1. Si dangling bond (backed by three C) with added SH near the interface of SiO2 on the polar faces of 4H-SiC, interface 1 (SiO₂ on the silicon face, (0001), of 4H-SiC), 0.8 Å into the 4H-SiC: HISS (remark: one site in one model; the site was built around H, so may be tight; a lower structure may be missing; not checked against measurements) binding energy (positive if bound) relative to a free SH radical (charge +1 before and after) 0.21 eV, binding energy (positive if bound) relative to a free SH radical (Fermi level at the VBM of 4H-SiC) 0.21 eV
2. single oxygen vacancy with an added SH unit near the amorphous HfO₂/amorphous In₂O₃ heterointerface, 0.6 Å into the a-In₂O₃ from interface 1: hybrid DFT (HSE06) (remark: one site in one model; a lower structure may be missing; the passivant doesn't stay bonded at the defect; includes a wider rearrangement of the stack; not checked against measurements) binding energy (positive if bound) relative to a free SH radical (Fermi level at the VBM of amorphous In2O3) 3.89 eV, binding energy (positive if bound) relative to a free SH radical (Fermi level at mid-gap of amorphous In2O3) 2.87 eV